{"compound": "trigonal V₂Be₂MgO₈", "space_group": "P-3c1, #165", "system": "temperature: 600", "method": "Boltzmann equation in PET-MAD, on a structure that the potential relaxed and DFT didn't", "relative coherence contribution to the lattice thermal conductivity at 600 K (BTE, machine-learned potential) [%]": 11, "MLIP-BTE ratio of four-phonon to total scattering for heat-conducting modes at T = 600 K [%]": 9, "cutoff MFP giving half of the total lattice thermal conductivity at 600 K by the BTE with a machine-learned force field [nm]": 13.4}
{"compound": "CaTiO3", "space_group": "R3c", "system": "temperature: 600", "method": "Boltzmann equation in PET-MAD, on a structure that the potential relaxed and DFT didn't", "relative coherence contribution to the lattice thermal conductivity at 600 K (BTE, machine-learned potential) [%]": 35, "MLIP-BTE ratio of four-phonon to total scattering for heat-conducting modes at T = 600 K [%]": 13, "cutoff MFP giving half of the total lattice thermal conductivity at 600 K by the BTE with a machine-learned force field [nm]": 2.5}
{"compound": "AlVO4", "space_group": "C2/m", "system": "temperature: 600", "method": "Boltzmann equation in PET-MAD, on a structure that the potential relaxed and DFT didn't", "relative coherence contribution to the lattice thermal conductivity at 600 K (BTE, machine-learned potential) [%]": 14, "MLIP-BTE ratio of four-phonon to total scattering for heat-conducting modes at T = 600 K [%]": 11, "cutoff MFP giving half of the total lattice thermal conductivity at 600 K by the BTE with a machine-learned force field [nm]": 15.5}
{"compound": "beta-Y2Si2O7", "space_group": "C2/m", "system": "temperature: 600", "method": "Boltzmann equation in PET-MAD, on a structure that the potential relaxed and DFT didn't", "relative coherence contribution to the lattice thermal conductivity at 600 K (BTE, machine-learned potential) [%]": 11, "MLIP-BTE ratio of four-phonon to total scattering for heat-conducting modes at T = 600 K [%]": 17, "cutoff MFP giving half of the total lattice thermal conductivity at 600 K by the BTE with a machine-learned force field [nm]": 14.4}